Computed values

With DFT (r2SCAN), we obtain for Fe2Co5Si [Pbam] an average DOS within approximately ±0.4 eV of the Fermi level of 0.600 states/eV per atom, a spin polarisation in the vicinity of the Fermi level of -39.76 % and a largest atomic spin magnetic moment of 3.002 μB. With DFT (LDA), we obtain for a substitutional Cu impurity at the Ge site in tetragonal La4GeAs2 [I-42d] (1 of 4 replaced) an average DOS within approximately ±0.4 eV of the Fermi level of 0.820 states/eV per atom. With optPBE-vdW, we obtain for a tetragonal Ta8Ni(110) slab [I4/mmm] (13.5 Å thick film) (remark: doubtful: it includes the strain energy of another functional's geometry) a specific surface energy of 2.64 J/m². Calculations on an orthorhombic LaFeSi2(001) slab [Cmcm] (10.0 Å thick film) with SCAN+rVV10 (remark: doubtful) yield a WF of 3.73 eV. Calculations on Si substituting for Ga (next to 4 As) in In2GaAs2Sb [Pmm2] (1 in 4) with hybrid DFT (HSE06) yield a calculated E_LUMO − E_HOMO of 0.000 eV. With DFT (PBEsol), we obtain for a substitutional Si impurity at the Ge site (12-fold site) in rhombohedral Ta8Ge5 [R-3m] (1 of 10 replaced) an average DOS within approximately ±0.4 eV of the Fermi level of 0.596 states/eV per atom. Calculations on orthorhombic Y4Ni3Ga [Pmm2] with DFT (PBEsol) yield a formation energy from the elements of -0.47 eV/atom. Calculations on Pt2Cu3 [P4/mmm] with DFT (r2SCAN) yield an a-axis lattice constant of 2.763 angstrom and a unit-cell edge length c of 17.10 angstrom. With DFT (r2SCAN), we obtain for a neutral vacant Fe site (site 1 of 4) in tetragonal MnFe9Co2 [P4/mmm] (supercell of 24 atoms) an average DOS within approximately ±0.4 eV of the Fermi level of 0.575 states/eV per atom, a spin polarisation in the vicinity of the Fermi level of -53.25 %, a total magnetic moment per cell of 60.56 μB and a largest atomic spin magnetic moment of 3.492 μB. Calculations on an orthorhombic Pb3SeTe2(001) slab [Immm] (20.1 Å thick film) with DFT (PBEsol) yield an IP of 4.54 eV. Calculations on a slab cut parallel to the (001) plane of HfZrCuSi4 (~7 Å thick, indexed on the ordered crystal's axes, outermost Cu replaced by Ag) with DFT (r2SCAN) yield an average DOS within approximately ±0.2 eV of the Fermi level of 0.347 states/eV per atom. With r2SCAN+D3(BJ), we obtain for a substitutional N impurity at the Se site (site 1 of 2) in hexagonal NbSe2 (niobium diselenide) [P63/mmc] (12.5% N-doped) an average DOS within approximately ±0.4 eV of the Fermi level of 0.485 states/eV per atom. Calculations on an orthorhombic ordered Mg0.5Hg0.5Te(100) slab [Pmn21] (11.5 Å thick film) with hybrid DFT (HSE06) yield a mean NN distance of 2.769 angstrom, a distance between the top and bottom atomic planes of the slab of 9.712 angstrom and a shortest interatomic contact of 2.733 angstrom. Calculations on tetragonal SrMg2Zn2 [I4/mmm] with DFT (r2SCAN) yield an a-axis lattice constant of 4.458 angstrom, a unit-cell edge length c of 12.08 angstrom, a density of 3.692 g/cm^3, a mean NN distance of 2.827 angstrom and a shortest interatomic contact of 2.532 angstrom. Calculations on neutral Te on the Ag site in trigonal RbAg3Te2 [P-3m1] (supercell of 36 atoms) with vdW-DF2 yield a calculated largest E_g near the Fermi energy of 1.534 eV and a calculated E_LUMO − E_HOMO of 0.000 eV. Calculations on a substitutional In impurity at the Pd site in orthorhombic Ba5Pd2Sn [Fmmm] (1 of 8 replaced) with DFT (PBEsol) yield a calculated E_LUMO − E_HOMO of 0.000 eV.